Computed values

Calculations on MoZrSb4 (#8) with r²SCAN yield a volume-normalized absorption cross section of a small nanosphere in water (400–700 nm) of 8.5 μm²/μm³ and a volume-normalized absorption cross section of a small nanosphere in water (700–1350 nm) of 2.6 μm²/μm³.
Calculations on Bi2Pd2La (#11) with r²SCAN+rVV10 yield a volume-normalized absorption cross section of a small nanosphere in water (400–700 nm) of 18 μm²/μm³ and a volume-normalized absorption cross section of a small nanosphere in water (700–1350 nm) of 7.5 μm²/μm³.
With r²SCAN, we obtain for AuPd8Sr3 (#166) a volume-normalized absorption cross section of a small nanosphere in water (400–700 nm) of 19 μm²/μm³ and a volume-normalized absorption cross section of a small nanosphere in water (700–1350 nm) of 5.3 μm²/μm³.
Calculations on ZnPd2Y3 (#123) with r²SCAN yield a volume-normalized absorption cross section of a small nanosphere in water (400–700 nm) of 29 μm²/μm³ and a volume-normalized absorption cross section of a small nanosphere in water (700–1350 nm) of 6.7 μm²/μm³.
With r²SCAN, we obtain for Al4GaIrY (#123) a volume-normalized absorption cross section of a small nanosphere in water (400–700 nm) of 15 μm²/μm³ and a volume-normalized absorption cross section of a small nanosphere in water (700–1350 nm) of 5.9 μm²/μm³.
With r²SCAN, we obtain for Zr5CoZn4 (P4/mmm) a volume-normalized absorption cross section of a small nanosphere in water (400–700 nm) of 13 μm²/μm³ and a volume-normalized absorption cross section of a small nanosphere in water (700–1350 nm) of 4.8 μm²/μm³.
Calculations on Sn2Zr (#70) with r²SCAN yield a volume-normalized absorption cross section of a small nanosphere in water (400–700 nm) of 11 μm²/μm³ and a volume-normalized absorption cross section of a small nanosphere in water (700–1350 nm) of 5.0 μm²/μm³.
With r²SCAN, we obtain for Pd2ScCa2 (#127) a volume-normalized absorption cross section of a small nanosphere in water (400–700 nm) of 24 μm²/μm³ and a volume-normalized absorption cross section of a small nanosphere in water (700–1350 nm) of 6.5 μm²/μm³.